DFT results

Calculations on Co migration by the interstitial mechanism in GaN (wurtzite, charge +1, unpaired electrons: 2) with RPA+ on r2SCAN's orbitals (remark: this method missed its lab check) yield a migration barrier (within the (0 0 1) plane) of 1.18 eV.